Simulation summary

single-layer GaS in contact with NbS₂
functional: r2SCAN+rVV10 with HSE06 band edges
remark: this method failed a lab check: a barrier's change between two contacts, against spectra
barrier height ΦBn: 2.42 eV
barrier height ΦBp: 0.858 eV

P63/mmc PtSb(10-10) on Fm-3m MgO(100)
functional: r2SCAN+rVV10 with HSE06 band edges
remark: this method failed a lab check: a barrier's change between two metals on one substrate
barrier height ΦBn: 4.62 eV
barrier height ΦBp: 2.07 eV

Li on InP(001)
functional: r²SCAN
interface energy: -2.44 J m⁻²

hexagonal GaN(0001)A with a trigonal SnS₂(0001) overlayer
functional: r2SCAN+rVV10 with HSE06 band edges
valence-band edge of SnS₂ above that of GaN: 0.662 eV
conduction-band edge of SnS₂ above that of GaN: -0.255 eV